DFT results

We ran PBEsol on fluorite CoSi2 Σ11 (113)[1-10] STGB containing Ti substituted for Co (boundary loaded with 1.07 solute atoms per nm²) (remark: not checked against measurements) and found that its minimum E_seg with respect to an equivalent bulk CoSi2 site (negative if bound) is -2.51 eV.